DFT results

Hf$_{0.5}$Zr$_{0.5}$O$_{2}$/SiO$_{2}$ (IL)/Si(001), Zr atom (bonded to 6 O at 1.96 to 2.35 Å; 2.0 Å from the defect's centre; 0.3 Å into the amorphous SiO2 from the SiO2/Hf0.5Zr0.5O2 interface nearest the channel's lower face) at an O vacancy (charge 0; 0.1 Å into the amorphous SiO2 from the SiO2/Hf0.5Zr0.5O2 interface nearest the channel's lower face) in a stack | hybrid DFT (HSE06) (remark: one small model of the interface) | ground-state intrinsic atomic orbital (IAO) charge on the zirconium atom 1.43 e